Simulation summary

## tetragonal lithium copper fluoride LiCu₂F₆ (P4₂/mnm)
DFT (r2SCAN) results
current spin polarization P (maximized over direction): 0.0 %
max. AM spin splitting: 0.00 eV
mean altermagnetic band splitting: 0.000 eV
altermagnetic (AM) stabilisation energy ΔE = min(E_non-AM) − min(EAM): -43.3 meV per magnetic atom

## inverse perovskite F₃LiSr
hybrid DFT (HSE06) results
calculated Eg: 9.54 eV